Calculations on tetragonal B2AsP (space group P-4m2) with r²SCANh (remark: doubtful: it includes the strain energy of another functional's geometry) yield a BP–BAs mixing energy (F-43m endmembers as reference) of 15.62 meV atom⁻¹.